Simulation summary

Crystal; Symmetry; Theory; Formation enthalpy [eV/atom]
Sr2AuAs; Fm-3m; r2SCAN+rVV10; -1.10